DFT results

The reaction Hf* + F* + HNMe2(g) → Hf(NMe2)* + HF(g) at a top Hf atom (originally bonded to 6 F; already out on the surface, 6.3 Å from its lattice site) on fluorinated (-111) surface of monoclinic HfO2 with 18.3 F atoms per nm² (restructured surface, 1.31 nm² supercell) was studied in RPBE//r²SCAN+rVV10 (remark: not checked against measurements; includes a rearrangement of the surface; the surface has many rebuilt forms, and lower ones may exist; the surface is metastable, as it has a lower form), where its reaction energy for uptake of the ligand equals 1.80 eV.